hybrid DFT (HSE06) run on CdZnSeTe [Cc], (010) surface, 17.2 Å film finished: IP = 5.94 eV